Crystal; Space group; System; Functional; Result
monoclinic LuTaSe4; P2/c, #13; uniaxial [010] strain of -3%; GGA-PBEsol; "total energy per atom referenced to zero strain 4.961 meV per atom; stress along the uniaxial loading direction (positive for tension) -2.260 GPa"
trigonal In4Al2AsSb5; P3m1, #156; -1% (0001) biaxial strain; r²SCAN; "total energy per atom referenced to zero strain 2.126 meV per atom; mean biaxial stress (tension positive) -1.081 GPa"
rhombohedral Pb5S2Se2Te; R3m, #160; uniaxial [0001] strain of +2%; GGA-PBEsol; "total energy per atom referenced to zero strain 1.679 meV per atom; stress along the uniaxial loading direction (positive for tension) 0.973 GPa"
rhombohedral B5PAsSb3; R3m, #160; -0.75% (10-10) biaxial strain; r²SCAN; "total energy per atom referenced to zero strain 1.700 meV per atom; mean biaxial stress (tension positive) -2.314 GPa"